Compound & Space group & Case & Theory & Remark & Result & expt. \\
\hline
SrAgCu & - & (11-20) slab, about 11 Å thick, with Pd for the outermost Ag & hybrid DFT (HSE06) & doubtful & DOS within ~0.2 eV of E$_{F}$ 0.292 states/eV per atom & - \\
CaPdIn2 & Cmcm & (001) surface, 11.6 Å film & vdW-DF3-opt1 & doubtful: it includes the strain energy of another functional's geometry & E$_{surf}$ 1.17 J m-2 & - \\
BaZn2Sb2 & I4/mmm & Si substituting for Sb, 1 in 10 & BEEF-vdW & - & DOS within ~0.4 eV of E$_{F}$ 0.264 states/eV per atom & - \\
Ta$_{3}$O$_{7}$F & Cmmm & (010) surface, 16.0 Å film & hybrid DFT (HSE06) & - & electron affinity 2.76 eV & - \\
La$_{2}$C$_{2}$O & C2/c & (010) surface, 4.3 Å film & HSE12s & - & calculated E$_{g}$ 0.00 eV & - \\
LaNi$_{6}$Ge$_{4}$ & P-6m2 & As dopant on a Ge site (As$_{\mathrm{Ge}}$) (9-fold site), 1 in 12 & DFT (r2SCAN) & - & DOS within ~0.4 eV of E$_{F}$ 0.577 states/eV per atom & - \\
TaSi$_{2}$ (tantalum disilicide) & P3$_{1}$12 & vanadium dopant on a Ta site, 1 in 9 & DFT-PBEsol & - & substitutional energy 0.16 eV & - \\
La$_{2}$Pd$_{6}$Zn & P-3m1 & - & r2SCAN+SOC & - & DOS within ~0.2 eV of E$_{F}$ 0.244 states/eV per atom & - \\
Ti3HfCN3 & Amm2 & - & r2SCAN+SOC & - & DOS within ~0.4 eV of E$_{F}$ 0.352 states/eV per atom & - \\
TiHfTaSe$_{6}$ & Cm & - & HSE06+D3(BJ) & - & DOS within ~0.2 eV of E$_{F}$ 0.287 states/eV per atom & - \\
InSbSnS & R3m & Ga dopant on an In site (Ga$_{\mathrm{In}}$), 1 in 8 & DFT (r2SCAN) & - & substitutional energy 0.19 eV & - \\
KSrNb$_{2}$O$_{6}$ & Cmmm & - & PBEsol+DMFT & - & highest long-lived on-site d-electron moment in the paramagnetic (PM) phase 0.112 μB; largest instantaneous d-shell moment m$_{inst}$ 1.420 μB & - \\
ZrPd$_{2}$O$_{6}$ & P-31m & - & DFT (LDA) & doubtful: it includes the strain energy of another functional's geometry & enthalpy of formation -1.66 eV per atom & - \\
Ba$_{2}$Cu$_{4}$GeSb$_{3}$ & P-4m2 & neutral missing Cu atom (v$_{\mathrm{Cu}}$) (site 3 of 3), 30-atom cell & r2SCAN+SOC & - & DOS within ~0.4 eV of E$_{F}$ 0.367 states/eV per atom & - \\
hexagonal gallium(III) sulfide & - & Se dopant on a S site (Se$_{\mathrm{S}}$) (site 1 of 3), 1 in 18 & WC & - & calculated width of the largest electronic gap close to E$_{F}$ 1.767 eV; calculated gap between the highest occupied and lowest unoccupied levels 1.767 eV & undoped Ga2S3 (Cc): band gap 3.2 eV \\
O1-NiO2 & P-3m1 & Br substituting for O, 16.7% Br & rev-vdW-DF2 & - & net spin magnetisation per cell 1 μB; maximum local spin moment 0.226 μB & - \\
Cu$_{4}$Zn$_{3}$ & R-3 & Al dopant on a Zn site (Al$_{\mathrm{Zn}}$), 1 in 12 & WC & doubtful: it includes the strain energy of another functional's geometry & substitutional energy -0.41 eV & - \\
Pt$_{2}$Ag & P3 & neutral Pt-on-Ag antisite defect (Pt$_{\mathrm{Ag}}$) (next to 3 Ag and 9 Pt), 36-atom cell & hybrid DFT (HSE06) & - & DOS within ~0.4 eV of E$_{F}$ 0.607 states/eV per atom & - \\
Cs2PbSbH & P21/m & - & DFT-PBEsol & - & V/N 38.3 Å^3/atom & - \\
ScPd$_{4}$Au$_{5}$ & P-1 & (001) surface, 18.2 Å film & N12 & - & DOS within ~0.2 eV of E$_{F}$ 0.337 states/eV per atom & - \\
TeAsI & P2$_{1}$/m & 2D sheet, 4 layers & HSE06+D3 & - & ionisation energy 5.75 eV & - \\
Sr$_{2}$Au$_{3}$ZnGa$_{4}$ & P-4m2 & neutral Au-on-Zn antisite defect (Au$_{\mathrm{Zn}}$), 40-atom cell, from the pure elements & PET-OMAD-S (machine-learned potential) & - & defect formation energy -0.47 eV & - \\
Zn$_{4}$AlIn$_{3}$N$_{4}$O$_{4}$ & P1 & - & DFT (r2SCAN) & - & crystallographic density D$_{x}$ 5.992 g/cm3; nearest-neighbor distance averaged over all atoms 1.971 angstrom; a-axis lattice constant 5.400 angstrom; cell parameter along the b axis 5.792 angstrom; c-axis lattice parameter 6.672 angstrom; mean Al–neighbor distance (4 nearest neighbors) 1.876 angstrom & - \\
RbCd$_{4}$P$_{2}$As & R-3m & neutral missing P atom (v$_{\mathrm{P}}$), 32-atom cell, from the pure elements & PET-OMat-S (machine-learned potential) & - & defect formation energy 1.07 eV & - \\
Ru3Al2B2 & Cmmm & (100) surface, 6.0 Å film & hybrid DFT (HSE06) & - & DOS within ~0.2 eV of E$_{F}$ 0.207 states/eV per atom & - \\
MgTi$_{5}$Ni$_{6}$ & C2/m & Sc dopant on a Ti site (Sc$_{\mathrm{Ti}}$) (site 2 of 3), 1 in 10 & hybrid DFT (HSE06) & - & substitutional energy -0.20 eV & - \\
WCo$_{3}$ & Pmmn & (100) surface, 8.1 Å film & DFT-PBEsol & - & magnetic moment per atom 0.43 μB per atom & - \\
FeIr$_{2}$Al$_{4}$ & P4/mmm & - & DFT-PBEsol & - & DOS within ~0.4 eV of E$_{F}$ 0.362 states/eV per atom & - \\
CoPd$_{3}$ & R-3m & (11-20) surface, 8.1 Å film & GAM & - & magnetic moment per atom 0.75 μB per atom & - \\
ZrSnTe$_{4}$ & Cmc2$_{1}$ & 2D sheet, 2 layers & HSE12 & - & calculated E$_{g}$ 1.10 eV & - \\
Mg3S2Se & Cc & - & PET-MAD-S 1.6+D3(BJ) (machine-learned potential) & - & V/N 23.5 Å^3/atom & - \\
HfAu$_{6}$In & C2/m & neutral missing Au atom (v$_{\mathrm{Au}}$) (next to 8 Au, 1 Hf and 3 In), 32-atom cell, from the pure elements & hybrid DFT (HSE06) & doubtful: it includes the strain energy of another functional's geometry & defect formation energy 0.41 eV & - \\